Simulation summary

Within PBE0-D4//rev-vdW-DF2, solid SiI4 (molecular crystal, space group Pa-3, 8 formula units per primitive cell) (remark: the same calculation in rev-vdW-DF2 missed its lab check on differences between like compounds; melting and decomposition are ignored) is found to have a log10 VP (Pa, 25 °C) of -2.6, a log10 VP (Pa, 50 °C) of -1.4, a log10 VP (Pa, 100 °C) of 0.6, a log10 VP (Pa, 150 °C) of 2.1 and a temperature at which the vapour pressure of the solid reaches 1 Torr of 424 K.
Cr on Ga's site in β-Ga2O3 [C2/m] (on the Ga site with 4 O neighbours at a mean 1.84 Å, net spin 0 μB at charge +3 and 1 μB at charge +2) was studied in DD-r2SCAN (remark: the host also self-traps holes; such barriers missed their lab check, and real ones can be far lower), where its classical barrier to hole trapping by the defect in charge state +2, from configuration-coordinate curves equals 0.06 eV and its non-radiative hole-capture barrier by Marcus theory, starting from charge state +2 equals 0.06 eV.
Within ωB97M(2)//PBE0-D3(BJ), gaseous MoOBr2 is found to have an energy of the broken-symmetry singlet relative to the triplet of 27.9 kJ/mol.
Within r²SCAN, a substitutional molybdenum impurity at the hafnium site in monoclinic HfO2 [P2_1/c] (lowest formation energy configuration for each q) (remark: the supercell may bias an open shell's anisotropy; not checked against measurements) is found to have a formation energy sensitivity to equibiaxial tensile strain in the (001) plane for the defect with charge 0, ∂E_form/∂ε of 34 meV/% and a strain derivative of the defect formation energy under uniaxial tension along [100], charge state 0 of 6 meV/%.
Within GGA-PBEsol, perovskite CaTiO3 with 3 La for Ca and 3 Al for Ti in 8 formula units (one quasi-random cell, stress-free, space group P1, pseudocubic axes a ≤ b ≤ c, single domain at 0 K and fixed strain) (remark: the same calculation in r2SCAN+rVV10 missed its lab check; the perovskite cell's tilts and polarity may come from its cation order; the cell is polar, so this may be a frozen ferroelectric's response; r2SCAN+rVV10 overestimates undoped CaTiO3's permittivity) is found to have a min. principal dielectric constant (static) of 45.4, an intermediate principal value of the static permittivity tensor of 70.2 and a static dielectric constant κ along the highest-permittivity principal axis of 85.8.
Ni adatom on free-standing monolayer h-BN was studied in r2SCAN+rVV10, where its stable defect charge q (EF = midgap) equals 0.00 e.
An O atom (bonded to 1 In, 1 Ga and 2 Zn; 2.89 Å from the defect) at an O vacancy holding one H (charge -1; as H on metal; the missing O was bonded to 1 In, 1 Ga and 2 Zn; nearest metals Zn at 2.1 Å, In at 2.3 Å, Zn at 2.3 Å, Ga at 2.5 Å and Ga at 3.4 Å) in amorphous In-Ga-Zn oxide (In:Ga:Zn = 1:1:2) was studied in LAK on r2SCAN geometries (remark: such values missed their lab check; a learned potential made the glass; metals trap two of the electrons, and in HSE06 such forms are almost never as stable as charge +1; includes a lasting rearrangement of the glass), where its oxygen-17 quadrupolar coupling C_Q equals 3.64 MHz.
gaseous Ta(NtBu)(NH2)3 (name: triamido(tert-butylimido)tantalum) was studied in ωB97M-V//ωB97X-D3(BJ) (remark: not checked against measurements; the ion is at best metastable), where its electron affinity (adiabatic) equals -0.34 eV and its vertical electron detachment energy of the anion equals 0.64 eV.